[ωB97X-D3(BJ)] product complex (PC) for the ligand exchange MoO2Cl2(g) + Ga(CH3)3(g) → MoO2(CH3)Cl(g) + Ga(CH3)2Cl(g), spin-zero state: Mo-Cl distance (bond that the reaction breaks) = 2.71 Å, Mo-Cl Mayer bond order (bond that the reaction breaks) = 0.50, Ga-C distance (bond that the reaction breaks) = 4.13 Å, Ga-C Mayer bond order (bond that the reaction breaks) = 0.00, Mo-C distance (bond that the reaction forms) = 2.10 Å, Mo-C Mayer bond order (bond that the reaction forms) = 1.11
[r2SCAN+rVV10] NiSi(010) (Pnma, b < a and b < c) with 7.1 S atoms per nm² adsorbed on the clean surface, reaction H2S(g) → S(surface) + H2(g), A = 1.13 nm² per surface cell (remark: not checked against measurements; a rebuilt layer, which a real surface needn't reach; the starting surface has a lower form): mean reaction energy (from zero up to this coverage) = -1.69 eV
[r2SCAN on r2SCAN+rVV10 geometries] bare Cu(111), intact adsorbed Ni(CO)4, coverage 1.14 per nm²: work function with the adsorbate = 4.87 eV
[rev-vdW-DF2] reaction AlH(Me-amd)* → Al(Me-amd)* + H* on Al-terminated Ni2Al3(10-11), Me-amd: N,N'-dimethylacetamidinate (remark: this method missed its lab check): activation barrier from the adsorbed reactant = 1.03 eV
[binary-encounter-Bethe (BEB) theory on G0W0 levels//ωB97X-D3(BJ)] gaseous ZnEt(nPr), name: ethyl(propyl)zinc (remark: not checked against measurements): total electron-impact ionization cross section at 70 eV = 18.3 Å², total electron-impact ionization cross section at 100 eV = 17.9 Å², total electron-impact ionization cross section at 200 eV = 14.6 Å², total electron-impact ionization cross section at 500 eV = 8.92 Å², total electron-impact ionization cross section at 1000 eV = 5.54 Å²
[PBEsol ΔSCF on r2SCAN+rVV10 geometries] bare GaAs(110), W atom (in F5W; bonded to 5 F, and to As of the surface) of the adsorbed product of the step WF6 → WF5* + F*, coverage 0.74 per nm² (remark: its lab check passed, but had no case like this; its calibration, in a metal, may not carry over; the product may have lower forms; less sure, as electrons probably drifted into a level that the hole pulls down; less sure for a transition metal in a compound): core-level W 4f7/2 binding energy (from the vacuum level of the adsorbate-free surface, calibrated to one measured line) = 39.72 eV
[r2SCAN] Ni substituting for Al at the Σ7 (321)[-111] symmetric tilt grain boundary in CsCl-type RuAl, substituting on the most open Al site, one solute atom per 1.00 nm² (remark: not checked against measurements): segregation energy from a substitutional site in bulk RuAl (negative if bound) = 0.09 eV
[HSE06 on r2SCAN geometries] Sb2Te3, tellurium recoil atom, tetradymite structure, 6 bonded Sb neighbours, 140-atom simulation cell, 0 K, lattice from r2SCAN+rVV10, PKA velocity along [0.61 -1 0.39 -0.08], misaligned 37° from the nearest bond direction, straight-line closest approach 1.6 Å to the Te atom 4.0 Å downstream, single MD trajectory after a 20.6 eV recoil (remark: not checked against measurements): potential energy over the perfect crystal's (at the trajectory's highest frame) = 14.25 eV
[LAK ΔSCF on r2SCAN geometries] amorphous 1:3:2 indium-gallium-zinc oxide, Ga atom (neighbours O at 1.81, 1.86, 1.87 and 1.90 Å; nearest metal Ga at 3.09 Å), sample 6, generated by quenching, no defect introduced (remark: not checked against measurements; a learned potential made the glass): core-level Ga 2p binding-energy shift (relative to its element's mean in the defect-free film) = -0.06 eV
[rev-vdW-DF2] bare Ni(111), ordered monolayer of the phosphonic acid C12H27O3P (R-PO(OH)2 → RPO3* + H2, R = dodecyl), 3.21 molecules per nm², 1 per cell: number of gauche bonds in the tails = 0 per cell, mean number of bonds to the surface = 4 per molecule, mean bond length from the molecule's O to the surface's Ni = 1.99 Å
[r2SCAN] amorphous In-Ga-Zn oxide (In:Ga:Zn = 1:2:1), O atom (of a hydroxyl; neighbours Ga at 1.90 Å (which has 4 O), In at 2.27 Å (6 O), In at 2.60 Å (6 O); H at 0.973 Å; 0.97 Å from the defect) at interstitial H (charge -1; as a hydroxyl; nearest metals Ga at 2.5 Å, In at 2.7 Å, In at 3.0 Å, Ga at 3.1 Å and Zn at 3.1 Å) (remark: such values missed their lab check; a learned potential made the glass; it may ionize in a larger cell; metals trap two of the electrons, and in HSE06 such forms are almost never as stable as charge +1): quadrupole coupling C_Q of ¹⁷O = -6.36 MHz, field-gradient asymmetry η = 0.73
[HSE06] O vacancy near the GeO2/Ge(001) interface (model 2), 1.5 Å into the Ge from interface 1, total charge 0, reaction: Ge-Ge + H2O → Ge-OH + H-Ge (remark: one path at one site in one model; the products have a lower arrangement; not checked against measurements): reverse barrier = 0.67 eV, reaction energy (final less initial state) = 1.51 eV
[DD-RSH-CAM + a hydrogenic model with r2SCAN's band mass] wurtzite CdSe, substitutional Bi impurity at the Cd site (BiCd) (remark: spin-orbit coupling matters here, and is left out): transition level above valence band (+1/0) = 2.09 eV, transition level below conduction band (+1/0) = 0.02 eV
[PBE0-D3(BJ)//ωB97X-D3(BJ)] gaseous W(GeH3O)(OH)Cl2 (remark: strong spin-orbit coupling is left out): energy of the singlet relative to the triplet = 27.4 kJ/mol
[HSE06] GaN, substitutional Re impurity at the Ga site (ReGa), charge +1, spin 1/2, about Cs symmetry, nucleus: Ga with 4 N at 1.93 to 1.98 Å, 3.28 Å from the atom with the most spin, mean of 2 alike: quadrupole coupling eQVzz/h of ⁶⁹Ga = 11.6 MHz, field-gradient asymmetry η = 0.24, net spin on the atom (in its Voronoi cell) = 0.007 electrons, net s spin on the atom (in its PAW sphere) = 0.003 electrons, net p spin on the atom (in its PAW sphere) = 0.005 electrons
[rev-vdW-DF2] solid Ru(C15H19)2 (C15H19 has SMILES CC(C)c1c[c-](C(C)C)c2ccccc12), molecular solid, P21/c, 4 f.u. per primitive cell, assumed isostructural with the iron analogue: density = 1.393 g/cm³, lattice constant along the unique axis = 9.876 Å
[r2SCAN+rVV10] clean Mo(110) surface, gain peak (mostly the symmetric C-H stretch of CH3 bonded to Al) in the infrared difference spectrum (after less before, reacting groups only, field normal to the surface, 20 cm-1 line width) of the step AlHMe2 → AlMe2* + H*, A_cell = 1.1 nm² (remark: such values missed their lab check in r2SCAN+rVV10; the product may have lower forms): harmonic wavenumber = 2998 cm-1
[HSE06] corundum (Al2O3), substitutional Ca impurity at the Al site (CaAl), charge +2, spin 3/2, about C3 symmetry, nucleus: O with 4 Al at 1.88 to 2.13 Å and 1 O at 2.14 Å, with the most spin, mean of 3 alike (remark: the ground state is unsure): net p spin on the atom (in its PAW sphere) = 0.403 electrons
[rev-vdW-DF2] amorphous InGaZnO4 slab bearing 6.9 OH per square nanometer of surface, band of the symmetric Si-O stretch of O bonded to Ga and Si (mixed with the Ga-O stretch of O bonded to Ga and Si; one mode per cell) at the reacting site after the step O-H* + O-Si(SiCl3)Cl2* → (O)2Si(SiCl3)Cl* + HCl (earlier: Si2Cl6 binds at O-H and loses Cl as HCl; SiCl3 = trichlorosilyl), A_cell = 1.2 nm² (remark: such values missed their lab check in r2SCAN+rVV10; one small patch, and a learned potential made the glass; the product may have lower forms): harmonic wavenumber = 900 cm-1
[HISS] As_Ga near the interface of pseudomorphic In0.5Ga0.5As on InP(001), 8.1 Å from the interface 1 plane, in In0.5Ga0.5As, coordinated to 4 As (remark: one site in one model; the same calculation in HSE06 missed its lab check): effective correlation energy U (charge +1) = 0.32 eV
[LC-ωPBE-D3(BJ)/SMD//B3LYP-D4] aqueous reaction Sn(OH)3-NHSn(OH)3 + F⁻ (Sn–N cleavage, cluster model of an oxidized Sn nitride surface), pathway with the entering group first bound to the metal, at 1 M etchant with 3 more explicit waters (remark: this method missed its lab check; includes the metal's uptake of water; the metal may hold too few waters; forms with a further bridge, which can be much lower, were left out): Gibbs energy of the first transition state relative to the separated reactants (Sn-F forms and H transfer, 25 °C) = -62.8 kJ/mol, Gibbs energy of the second transition state relative to the separated reactants (Sn-N breaks, 25 °C) = -48.6 kJ/mol
[LDA] tetragonal (P42/nmc) HfO2 with Sr on 3.12% of the cation sites and Nb on 6.25% of the cation sites, stress-free, one quasi-random Hf29Nb2SrO64 cell (remark: not checked against measurements; the tetragonal cell is distorted, and is tetragonal only on average): mean optical permittivity = 5.29
[harmonic transition-state theory on rev-vdW-DF2] reaction Al(N(CH3)2)3* → Al(N(CH3)2)2* + N(CH3)2* on Al/Ni-terminated NiAl(110) precovered with 4.3 N(CH3)2 per nm², lateral cell area: 1.64 nm² (remark: this method missed its lab check on clean surfaces' barriers; the barrier may be far too high, as the path may not begin at the reactant's lowest pose; the saddle has no imaginary mode on a rigid slab; the layer rearranges into a higher form than its reference, and a lower one may exist; the search may have missed a lower arrangement of the layer; may be too fast, as any rise to the separated fragments isn't counted): log10 of the forward rate constant in s⁻¹ (200 °C) = -18.0, log10 of the forward rate constant in s⁻¹ (300 °C) = -13.5, log10 of the forward rate constant in s⁻¹ (400 °C) = -10.4, log10 of the reaction probability per collision from the gas (300 °C, if the layer doesn't block it) = -25.4
[PBEsol on r2SCAN geometries] atomic Ga incorporated interstitially in silicon-rich a-SiN:H ([H] = 13 at.%), q = +3 e, Fermi level in mid-gap, arithmetic mean over the global-minimum sites of the cells (remark: not checked against measurements; the glass is a bond-switching model; charge or spin leaves the guest in some cells): solution energy (against bulk Ga) = 4.60 eV, solution energy (against a free Ga atom) = 1.54 eV
[r2SCAN+rVV10] surface-fluorinated rutile GeO2(110) with F coverages of 5.6 nm⁻² (terminal) and 5.6 nm⁻² (bridging), A = 1.07 nm² per surface cell (remark: sensitive to the slab's thickness): highest occupied level of the slab's upper half (relative to vacuum) = -9.72 eV, lowest unoccupied level of the slab's upper half (relative to vacuum) = -6.94 eV
[CCSD(T)//ωB97X-D3(BJ)] gas-phase ion-pair formation e⁻ + Ni(CO)3(OH2) → Ni(CO)2(OH2)⁻ (as loosely held pieces) + CO⁺ + e⁻ (remark: not checked against measurements; some of this molecule's thresholds have a large triples correction; spin-contaminated): thermochemical threshold energy at 0 K = 15.00 eV
[RPBE] H diffusion along the coincidence interface of Cu(111) with N-terminated WC-type TaN(0001), matched at 4:3 surface cells, rotated by 30°, TaN strained by -0.6% and -0.6% (remark: the same calculation in r2SCAN missed its lab check; an idealized interface): segregation energy from its most stable site in bulk Cu (negative if bound) = -0.57 eV
[r2SCAN] Cl at the Ru(0001)/Ta-terminated WC-type TaN(0001) coincidence interface, one impurity atom per 1.01 nm², near-coincidence match of 16:13 surface cells, in-plane rotation 13.9°, misfit accommodated by straining TaN 2.2% and 2.2% (remark: this method missed its lab check; an idealized interface, with no sites tried inside the TaN; the host has moments that may be an artifact; the conductor would break within itself first): Rice-Wang change in the work of separation per solute atom (negative if embrittling) (solute on the TaN fracture surface) = -6.33 eV, change in the work of separation per area (solute on the TaN fracture surface) = -1.00 J/m²
[PBEsol (partly with r2SCAN force constants) + T-matrix and Boltzmann transport] β-Ga2O3 (C2/m), Ba on Ga's site, tetrahedral Ga site, charge -1, no free-carrier scattering, 1e20 defects/cm³, axes b < c < a (remark: the same calculation in r2SCAN missed its lab check on dopants that give free carriers; the defect's scattering is probably a little low): lattice thermal conductivity at 300 K (along a) = 7.65 W/(m K), lattice thermal conductivity at 300 K (along b) = 12.7 W/(m K), lattice thermal conductivity at 300 K (perpendicular to a and b) = 9.91 W/(m K)
[r2SCAN ΔSCF on r2SCAN+rVV10 geometries] hydroxylated anatase TiO2 (001) facet with 4.7 singly coordinated OH groups per nm², C atom (in C10H31N5Ta; bonded to 3 H and N; one of 10 alike) of reacted Ta(NMe2)5 (turned into C10H31N5Ta (with H from the slab, on O)), areal coverage of 0.78 per square nanometer (remark: its lab check passed, but had no case like this; the real surface's full reconstruction is left out; other products may be lower): core-level C 1s binding energy (from the vacuum level of the adsorbate-free surface, calibrated to one measured line) = 290.66 eV
[r2SCAN+rVV10] clean W(110) surface, N atom (in C6H14N; bonded to 2 C, and to 2 W of the surface) of the adsorbed product of the step SiH3(NiPr2) → SiH3* + NiPr2*, areal coverage of 0.88 per square nanometer (remark: the product may have lower forms): bond length N-C = 1.50 Å, bond length N-W (to the surface) = 2.24 Å, height above the adsorbate-free surface's top heavy atom = 1.9 Å
[BEEF-vdW on rescaled rev-vdW-DF2 geometries] a layer of atomic O on the Si/Ti-terminated TiSi(210) surface, axes b < c < a, 10.3 O atoms/nm² (remark: the same calculation in rev-vdW-DF2 missed its lab check on pure metals): mean adsorption energy per O atom (O taken from gaseous H2O minus H2, negative if exothermic) = -1.30 eV